Simulation summary

We ran B3LYP-D4/C-PCM on the third transition state in the aqueous cleavage of the Ge-Si bond of Ge(OH)2F-SiH3 (a cluster model of SiGe) by F⁻ (3 further explicit waters, etchant at 1 mol/L, associative path; at this point: H transfer) and found that its Ge(central)–Si(leaving) bond length is 4.156 angstrom and its imaginary-mode frequency νi (magnitude) is 130 cm⁻¹.
When transition state 2 of the GeH2(SiH3)-SiH3 + NH2O⁻ reaction in aqueous solution (Ge–Si scission, cluster model of SiGe) (3 further explicit waters, etchant at 1 mol/L, direct path with no adduct; at this point: Ge-O forms and H transfer) is calculated with B3LYP-D4/C-PCM, the Ge(central)–Si(leaving) bond length is 4.305 angstrom, the imaginary-mode frequency νi (magnitude) is 1265 cm⁻¹, the Ge-O distance (forming bond) is 2.400 angstrom and the ∠(incoming group···central atom–leaving group) is 44 degrees.